Simulation summary

compound & case & method & remark & mean NN distance d$_{NN}$ of C [Å] & shift of C away from its nominal lattice site [Å] & average first-nearest-neighbor (1NN) distance at the host site prior to substitution [Å] \\
\hline
GaSb (F-43m) with C replacing 3.12% of the Sb atoms (5.5×10²⁰ cm⁻³) & r2SCAN+rVV10 cell dimensions of the dopant-free crystal, periodic dopants in the neutral charge state, local point group -43m & r2SCAN meta-GGA & not checked against measurements & 2.078 & 0.00 & 2.643 \\
GaP (F-43m) with C replacing 1.56% of the P atoms (3.9×10²⁰ cm⁻³) & neutral dopant in a -43m configuration, repeated periodically, cell clamped at the dopant-free r2SCAN lattice & r2SCAN meta-GGA & not checked against measurements & 2.038 & 0.00 & 2.361 \\